DFT results

1. Sc2FeAlC (P4/mmm), at 6 GPa: r²SCAN+rVV10 atomic volume 14.3 Å³ per atom